Computed values

Compound & Symmetry & System & Method & T_s (first symmetry-changing transition of the MD-averaged structure, universal ML potential) [K] \\
\hline
Au7Cu & C2/m & temperature: 800 & PET-MAD, by heating in classical dynamics & 175 \\
SiU2 & C2/m & temperature: 1200 & PET-OMat, by heating in classical dynamics & 938 \\
TlNbWO6 & Ima2 & temperature: 1200 & PET-MAD, by heating in classical dynamics & 788 \\
Li5Mn4O10 & P1 & temperature: 1600 & PET-OMat, by heating in classical dynamics & 1250 \\
Cr2Cs3F12 & R3m & temperature: 800 & PET-OMat, by heating in classical dynamics & 75 \\